r²SCAN+rVV10//rev-vdW-DF2 predicts that Ir(C2H4)2* → Ir(C2H4)* + C2H4* on Si-terminated IrSi(011) (b < a < c) (remark: this method puts whole depositions too far uphill) has an energy of reaction with all species adsorbed separately of 0.13 eV.
ωB97M-V//ωB97X-D3(BJ) gives gaseous Al(OAc)2 (name: bis(acetato)aluminium) a contribution of aluminum 3s atomic orbitals to the molecular orbital holding the excess electron in the rearranged anion of 57 %, a contribution of aluminum 3p atomic orbitals to the molecular orbital holding the excess electron in the rearranged anion of 26 %, a contribution of oxygen 2p atomic orbitals to the molecular orbital holding the excess electron in the rearranged anion of 8 % and a √⟨r²⟩ for the orbital holding the added electron in the rearranged anion of 1.9 angstrom.